DFT results

| Formula | Space group | Case | Theory | Remark | Electron affinity by DD-RSH-CAM [eV] | Ionisation energy by DD-RSH-CAM at the most stable face [eV] |
|---|---|---|---|---|---|---|
| Cs2SnF4 | Fmm2 | (100) surface | DD-RSH-CAM, as a correction to r2SCAN | the crystal distorts in a learned potential | 0.19 | 6.70 |
| ZnGa2GeN4 | I-42m | (110) surface | DD-RSH-CAM, as a correction to r2SCAN | - | 3.50 | 6.94 |
| SrBON | P-1 | (10-1) surface | DD-RSH-CAM, as a correction to r2SCAN | about 0.6 eV less on a face of like energy | 0.21 | 6.17 |